When a Si dangling bond (backed by three O) with added F near the interface of SiO2 on Si0.75Ge0.25(001) strained to Si (3.6 Å into the amorphous SiO2 from interface 2) is calculated with hybrid DFT (HSE06) (remark: one site in one model; the site was built around H, so may be tight; a lower structure may be missing; not checked against measurements), the binding energy of F referenced to interstitial F (5.3 Å into the amorphous SiO2), Fermi energy at the VBM of Si0.75Ge0.25, positive = bound is 4.29 eV, the E_bind(F) referenced to F interstitial 5.3 Å deep in a-SiO2, EF = (EV + EC)/2 of Si0.75Ge0.25, positive for binding is 3.83 eV and the F binding energy (positive if bound) relative to interstitial F 5.3 Å into amorphous SiO2, Fermi level at the CBM of Si0.75Ge0.25 is 3.38 eV.